DFT results

* Nb₅Se₂ [I4/mmm]: r2SCAN+rVV10 (remark: doubtful: it includes the strain energy of another functional's geometry) energy of formation -0.51 eV/atom
* CaCoAgSi2 [I-4m2], on the lattice of CaCoCuSi2: DFT-HSE06 transverse speed of sound in a polycrystal 3.643 km/s, elastic Debye temperature 485.6 K
* CuIn₃Sb₃ [Fmm2]: PET-OMat-S (machine-learned potential) (remark: doubtful: it relaxed to a cell whose proportions differ from the given one's by over 8%) energy of formation 0.15 eV/atom
* C₈H₂₈F₁₀N₄O₂Ti₂ [P2₁/c]: MACE-MPA-0 (machine-learned potential) (remark: not the ground state; doubtful: it relaxed to a cell whose proportions differ from the given one's by over 8%; without LO-TO splitting) top optical phonon 3607 cm-1
* TaCu6Al5 [Cmmm]: DFT-HSE06 density of states within about 0.4 eV of the Fermi level 0.298 states/eV per atom
* TiTa2 [P63/mmc]: r2SCAN+rVV10 density of states within about 0.4 eV of the Fermi level 1.581 states/eV per atom
* BaZnGa₂ [Cmcm]: DFT (LDA) theoretical band gap 0.00 eV
* LiAlO₂ [Cm]: SOGGA11-X (remark: doubtful: it includes the strain energy of another functional's geometry) energy relative to the I-42d order 110.2 meV/atom
* MgHgZn8Se6Te4 [C2]: PET-OMat-S (machine-learned potential) bulk modulus 47 GPa
* Sn₆SSe₄Te [Cm], at 4.5 gigapascals: PET-OMat-S (machine-learned potential) volume 25.9 Å³/atom
* C₁₀H₁₀Cl₄N₂Pt [C2/m], at 6 gigapascals: r2SCAN+D3(BJ) lowest optical phonon at the zone centre (negative if imaginary) 79.57 cm⁻¹
* Na₄HgP₂ [R3̄m], -0.75% [0001] uniaxial strain: PBEsol+D3(BJ) hole mass (harmonic mean over directions) 0.731 m_e
* FeIr₆Cu [P4/mmm], -2.4% [110] uniaxial strain: DFT-HSE06 density of states within about 0.2 eV of the Fermi level 0.642 states/eV per atom, spin polarisation near the Fermi level -20.01 %, largest spin moment on one atom 3.606 μB
* Y₄Zn₄AlPb [P4/m]: DFT-HSE06 volume 22.8 Å³/atom
* Cs₄Mg₂Cd₂Sb₃As [Fmm2], at 1 gigapascals: DFT-r2SCAN lattice constant a 9.603 Å, lattice constant b 9.644 Å, lattice constant c 17.63 Å, density 5.067 g/cm³, mean distance to the nearest neighbour 3.131 Å, shortest distance from Sb to its first shell of neighbours 2.916 Å
* Pt₃Cu₄ [R3m], -2% biaxial strain parallel to (0001): MEAM (force field) volume 13.4 Å³/atom